First-principles data

Crystal; System; Method; Remark; Smallest bond length d(Cu–Cu) [angstrom]; Largest bonded Cu–Cu distance [angstrom]; Length of the Cu-Cl bond to the adsorbed species [angstrom]
pristine copper (100) substrate; "surface Cu atom (bonded to 8 Cu, and to Cl of the adsorbate; 0.1 Å above the adsorbate-free surface's top heavy atom) beside intact adsorbed MoO2Cl2, coverage 0.99 × 10¹⁴ cm⁻²"; r2SCAN+rVV10; at best metastable, as a reacted form is lower; 2.47; 2.59; 2.33